Calculated properties

Formula & Symmetry & Theory & Result \\
\hline
Mg$_{4}$Cu$_{3}$AuSn$_{4}$ & P-43m, no. 215 & PET-MAD-S 1.6 (machine-learned potential) & shear modulus (Hill average) 39.84 GPa; Young's modulus (Hill average) 100.1 GPa; highest zone-centre vibration of the computed cell 264.3 cm⁻¹; energy of mixing from MgCuSn and MgAuSn in the F-43m structure 1.513 meV/atom; Poisson's ratio (Hill average) 0.257; longitudinal speed of sound in a polycrystal 4.320 km/s \\
ZrTiNO & R3m, no. 160 & SevenNet-0 (machine-learned potential) & shear modulus (Hill average) 63.41 GPa; Young's modulus (Hill average) 173.0 GPa; elastic constant C11 310.4 GPa; elastic constant C12 192.9 GPa; elastic constant C13 170.1 GPa; elastic constant C33 249.4 GPa \\
GaBAsN & Cm, no. 8 & MACE-MPA-0 (machine-learned potential) & shear modulus (Hill average) 38.85 GPa; Young's modulus (Hill average) 102.4 GPa; highest zone-centre vibration of the computed cell 638.1 cm⁻¹; energy of mixing from GaBN2 and GaBAs2 in the P3m1 structure 73.92 meV/atom; Poisson's ratio (Hill average) 0.317; longitudinal speed of sound in a polycrystal 5.256 km/s \\
ordered SnS$_{1.5}$Se$_{0.5}$ & R-3m, no. 166 & DFT-r2SCAN & shear modulus (Hill average) 28.04 GPa; Young's modulus (Hill average) 69.13 GPa; elastic constant C11 82.36 GPa; elastic constant C12 23.43 GPa; elastic constant C13 20.46 GPa; elastic constant C33 94.65 GPa \\